Calculated properties

HISS gives a silicon dangling bond with three oxygen back bonds near the interface between SiO₂ and Si(001) (model 3) (3.6 Å into the amorphous SiO2 from interface 2) (remark: one site in one model; one charge is only metastable; the same calculation in HSE06 missed its lab check) a Fermi energy relative to the Si VBM at which charge states 0 and -1 are equally stable of 2.27 eV.